* N(CH<sub>3</sub>)<sub>2</sub>* on Al-terminated Al<sub>3</sub>Ti(110): RPBE//rev-vdW-DF2 (remark: the same calculation in rev-vdW-DF2 missed its lab check) formation energy taking CH<sub>4</sub>(g), NH<sub>3</sub>(g) and H<sub>2</sub>(g) as reference states 1.78 eV